compound & symmetry & method & calculated bandgap [eV] \\
\hline
Ba$_2$SiS$_4$ & Ama2 & DD-r2SCANH & 4.9 \\